* rutile TiO2 with 4 Ti replaced by Te in a supercell of 8 formula units, one quasi-random cell, stress-free, space group P1, the ideal rutile cell's axes a ≤ b, single domain at 0 K and fixed strain: DFT (LDA) (remark: the same calculation in r2SCAN+rVV10 missed its lab check; functionals give different forms of the rutile cell; the cell is polar, so this may be a frozen ferroelectric's response; undoped rutile TiO2 comes out much too soft) effective k value along c over ±1 MV/cm 61.6, induced dipole moment per unit volume at 1 MV/cm along +c or −c, whichever is dielectrically stiffer 5.08 μC cm⁻², stored energy per unit volume at 1 MV/cm applied along c in the stiffer sense 2.49 J/cm³, P(1 MV/cm) − P(0) along c in the softer sense 5.65 μC cm⁻², Wst at 1 MV/cm (field along the softer of ±c) 2.89 J/cm³
* TiO2 (structure type: anatase), (001) film clamped to the lattice of CaRuO3, space group I41/amd, the ideal anatase cell's axes a ≤ b, single domain at 0 K and fixed strain: r2SCAN+rVV10 with PBEsol's Born charges and ε∞ (remark: this method missed its lab check) effective dielectric constant perpendicular to the film plane over a ±1 MV/cm field range 27.2, through-thickness polarization induced by a 1 MV/cm field 2.32 μC cm⁻², energy-storage density W at 1 MV/cm normal to the film 1.16 J/cm³